| crystal | space group | functional | calculated bandgap [eV] |
|---|---|---|---|
| TiSnBa2O6 | P4/mmm, tetragonal | PBE | 1.81 |